PtNiSi2 (Pmn21, #31), (100) slab, d_slab = 3.5 Å | DFT (PBE) | mean distance to the nearest neighbour: 2.246 Å | distance between the film's outermost nuclei: 1.789 Å | shortest distance between two atoms: 2.199 Å
WN (P63mc), (10-10) surface, 10.1 Å film | DFT (PBE) | mean distance to the nearest neighbour: 1.998 Å | distance between the film's outermost nuclei: 8.769 Å | shortest distance between two atoms: 1.963 Å